Calculated properties

With HSE06, we obtain for molybdenum dioxide (Fm-3m) (temperature: 300) (remark: without scattering by spins) a κph at room temperature along the most thermally conductive direction, from the BTE at the HSE06 level of 39.88 W/mK, an isotropic average of κl at room temperature in the absence of isotopic disorder (HSE06 Boltzmann transport calculation) of 41.60 W/mK, a κL along a at room temperature (HSE06, BTE) of 39.88 W/mK, a HSE06 phonon thermal conductivity in the b direction at room temperature from Boltzmann transport theory of 39.88 W/mK and a c-axis lattice thermal conductivity at room temperature from the Boltzmann transport equation with HSE06 of 39.88 W/mK.
Calculations on MgZnS2 (I-42d) (temperature: 300) with HSE06 yield a κph at room temperature along the most thermally conductive direction, from the BTE at the HSE06 level of 15.53 W/mK, an isotropic average of κl at room temperature in the absence of isotopic disorder (HSE06 Boltzmann transport calculation) of 15.24 W/mK, a relative contribution of four-phonon processes to the scattering of heat-carrying modes at room temperature, from the Boltzmann transport equation with HSE06 of 8.3 %, a phonon mean free path at 50% cumulative lattice thermal conductivity at room temperature (BTE, HSE06) of 187.9 nm, a κL along a at room temperature (HSE06, BTE) of 14.33 W/mK and a HSE06 phonon thermal conductivity in the b direction at room temperature from Boltzmann transport theory of 14.33 W/mK.
Calculations on LuTe2 (C2/m) (temperature: 300) with HSE06 yield a κph at room temperature along the most thermally conductive direction, from the BTE at the HSE06 level of 4.14 W/mK, an isotropic average of κl at room temperature in the absence of isotopic disorder (HSE06 Boltzmann transport calculation) of 3.08 W/mK, a relative contribution of four-phonon processes to the scattering of heat-carrying modes at room temperature, from the Boltzmann transport equation with HSE06 of 11.6 %, a phonon mean free path at 50% cumulative lattice thermal conductivity at room temperature (BTE, HSE06) of 27.9 nm, a κL along a at room temperature (HSE06, BTE) of 1.17 W/mK and a HSE06 phonon thermal conductivity in the b direction at room temperature from Boltzmann transport theory of 4.14 W/mK.
Calculations on NaCuO2 (Cmcm) (temperature: 300) with HSE06 yield a κph at room temperature along the most thermally conductive direction, from the BTE at the HSE06 level of 35.30 W/mK, an isotropic average of κl at room temperature in the absence of isotopic disorder (HSE06 Boltzmann transport calculation) of 14.86 W/mK, a relative contribution of four-phonon processes to the scattering of heat-carrying modes at room temperature, from the Boltzmann transport equation with HSE06 of 17.2 %, a phonon mean free path at 50% cumulative lattice thermal conductivity at room temperature (BTE, HSE06) of 13.1 nm, a κL along a at room temperature (HSE06, BTE) of 35.30 W/mK and a HSE06 phonon thermal conductivity in the b direction at room temperature from Boltzmann transport theory of 4.10 W/mK.
Calculations on Cu3Ta7O19 (C2) (temperature: 300) with HSE06 yield a κph at room temperature along the most thermally conductive direction, from the BTE at the HSE06 level of 3.26 W/mK, an isotropic average of κl at room temperature in the absence of isotopic disorder (HSE06 Boltzmann transport calculation) of 2.85 W/mK, a relative contribution of four-phonon processes to the scattering of heat-carrying modes at room temperature, from the Boltzmann transport equation with HSE06 of 14.1 %, a phonon mean free path at 50% cumulative lattice thermal conductivity at room temperature (BTE, HSE06) of 5.9 nm, a κL along a at room temperature (HSE06, BTE) of 2.86 W/mK and a HSE06 phonon thermal conductivity in the b direction at room temperature from Boltzmann transport theory of 2.66 W/mK.
Calculations on KYHf3CN4 (R3m) with HSE06 yield a κph at room temperature along the most thermally conductive direction, from the BTE at the HSE06 level of 17.03 W/mK.
With HSE06, we obtain for LaSeS (P2_1/c) (temperature: 300) (remark: k-mesh untested) a κph at room temperature along the most thermally conductive direction, from the BTE at the HSE06 level of 2.34 W/mK, an isotropic average of κl at room temperature in the absence of isotopic disorder (HSE06 Boltzmann transport calculation) of 2.23 W/mK, a κL along a at room temperature (HSE06, BTE) of 2.29 W/mK, a HSE06 phonon thermal conductivity in the b direction at room temperature from Boltzmann transport theory of 2.24 W/mK and a c-axis lattice thermal conductivity at room temperature from the Boltzmann transport equation with HSE06 of 2.11 W/mK.
With HSE06, we obtain for Cs2Hf6O13 (C2/m) (temperature: 300) a κph at room temperature along the most thermally conductive direction, from the BTE at the HSE06 level of 6.78 W/mK, an isotropic average of κl at room temperature in the absence of isotopic disorder (HSE06 Boltzmann transport calculation) of 4.59 W/mK, a relative contribution of four-phonon processes to the scattering of heat-carrying modes at room temperature, from the Boltzmann transport equation with HSE06 of 6.0 %, a phonon mean free path at 50% cumulative lattice thermal conductivity at room temperature (BTE, HSE06) of 26.3 nm, a κL along a at room temperature (HSE06, BTE) of 2.70 W/mK and a HSE06 phonon thermal conductivity in the b direction at room temperature from Boltzmann transport theory of 6.78 W/mK.
Calculations on molybdenum trifluoride (R32) (temperature: 300) with HSE06 (remark: without scattering by spins) yield a κph at room temperature along the most thermally conductive direction, from the BTE at the HSE06 level of 5.17 W/mK, an isotropic average of κl at room temperature in the absence of isotopic disorder (HSE06 Boltzmann transport calculation) of 3.99 W/mK, a κL along a at room temperature (HSE06, BTE) of 3.36 W/mK, a HSE06 phonon thermal conductivity in the b direction at room temperature from Boltzmann transport theory of 3.36 W/mK and a c-axis lattice thermal conductivity at room temperature from the Boltzmann transport equation with HSE06 of 5.17 W/mK.
Calculations on GeSiS4 (I-4) with HSE06 yield a κph at room temperature along the most thermally conductive direction, from the BTE at the HSE06 level of 11.55 W/mK.
With HSE06, we obtain for MgZn7O8 (P3m1) a κph at room temperature along the most thermally conductive direction, from the BTE at the HSE06 level of 37.09 W/mK.
With HSE06, we obtain for RaNiO3 (P6_3/mmc) (temperature: 300) a κph at room temperature along the most thermally conductive direction, from the BTE at the HSE06 level of 47.30 W/mK, an isotropic average of κl at room temperature in the absence of isotopic disorder (HSE06 Boltzmann transport calculation) of 18.58 W/mK, a relative contribution of four-phonon processes to the scattering of heat-carrying modes at room temperature, from the Boltzmann transport equation with HSE06 of 15.8 %, a phonon mean free path at 50% cumulative lattice thermal conductivity at room temperature (BTE, HSE06) of 23.4 nm, a κL along a at room temperature (HSE06, BTE) of 1.83 W/mK and a HSE06 phonon thermal conductivity in the b direction at room temperature from Boltzmann transport theory of 1.83 W/mK.
With HSE06, we obtain for GeSi3 (R-3m) a κph at room temperature along the most thermally conductive direction, from the BTE at the HSE06 level of 75.63 W/mK.
With HSE06, we obtain for PtSnO4 (Pnma) (temperature: 300) a κph at room temperature along the most thermally conductive direction, from the BTE at the HSE06 level of 102.68 W/mK, an isotropic average of κl at room temperature in the absence of isotopic disorder (HSE06 Boltzmann transport calculation) of 50.62 W/mK, a relative contribution of four-phonon processes to the scattering of heat-carrying modes at room temperature, from the Boltzmann transport equation with HSE06 of 4.0 %, a phonon mean free path at 50% cumulative lattice thermal conductivity at room temperature (BTE, HSE06) of 146.1 nm, a κL along a at room temperature (HSE06, BTE) of 34.96 W/mK and a HSE06 phonon thermal conductivity in the b direction at room temperature from Boltzmann transport theory of 102.68 W/mK.
With HSE06, we obtain for CoAl5(BO3)6 (P-3) (temperature: 300) a κph at room temperature along the most thermally conductive direction, from the BTE at the HSE06 level of 35.98 W/mK, an isotropic average of κl at room temperature in the absence of isotopic disorder (HSE06 Boltzmann transport calculation) of 34.32 W/mK, a relative contribution of four-phonon processes to the scattering of heat-carrying modes at room temperature, from the Boltzmann transport equation with HSE06 of 2.2 %, a phonon mean free path at 50% cumulative lattice thermal conductivity at room temperature (BTE, HSE06) of 46.4 nm, a κL along a at room temperature (HSE06, BTE) of 35.98 W/mK and a HSE06 phonon thermal conductivity in the b direction at room temperature from Boltzmann transport theory of 35.98 W/mK.
With HSE06, we obtain for AlVO4 (Cmcm) (temperature: 300) a κph at room temperature along the most thermally conductive direction, from the BTE at the HSE06 level of 24.49 W/mK, an isotropic average of κl at room temperature in the absence of isotopic disorder (HSE06 Boltzmann transport calculation) of 20.73 W/mK, a relative contribution of four-phonon processes to the scattering of heat-carrying modes at room temperature, from the Boltzmann transport equation with HSE06 of 3.4 %, a phonon mean free path at 50% cumulative lattice thermal conductivity at room temperature (BTE, HSE06) of 41.1 nm, a κL along a at room temperature (HSE06, BTE) of 24.49 W/mK and a HSE06 phonon thermal conductivity in the b direction at room temperature from Boltzmann transport theory of 20.36 W/mK.